## Ca7Mg(O2)8 (P1)
PBEsol results
calculated direct band gap: 3.10 eV

## SrTe2 (I4/mcm)
r2SCANh results
calculated direct band gap: 2.18 eV
calculated Eg^SOC: 1.00 eV
ρ_calc: 5.40 g/cc
energy relative to the most stable decomposition products: 15 meV/atom

## Ta9VO25 (I-4)
HSE06 results
calculated direct band gap: 4.18 eV

## α-BaZr(PO4)2 (C2/m)
HSE06 results
calculated direct band gap: 6.22 eV

## Bi2(SeO3)2(SeO4) (C2/c)
HSE06 results
calculated direct band gap: 5.20 eV
ρ_calc: 5.78 g/cc
energy relative to the most stable decomposition products: -22 meV/atom

## TbAsO4 (I41/amd)
HSE06 results
remark: 4f levels left out
calculated direct band gap: 6.08 eV
calculated Eg^SOC: 6.08 eV

## InAsS (Pnma)
HSE06 results
calculated direct band gap: 1.61 eV
calculated Eg^SOC: 1.56 eV

## BaLaCuTe3 (Pnma)
HSE06 results
calculated direct band gap: 1.42 eV